Simulation summary

orthorhombic CoLa6Si3 in Immm, no. 71 / DFT (r2SCAN) / density 5.87 g/cm³ / energy above competing phases 53 meV/atom / cohesive energy 4.73 eV/atom / states at Fermi level 0.60 per eV per atom
tetragonal KF3 in I4/mcm, no. 140 / r²SCAN+rVV10 / formation energy -1.59 eV/atom
cubic Ru2ZnO4 in Fd-3m, no. 227 / DFT (r2SCAN) / theoretical band gap 0.00 eV
KNiCoF6 in Pmmm / r²SCAN+U fit to orders, Monte Carlo / Néel temperature by the fit to orders 360 K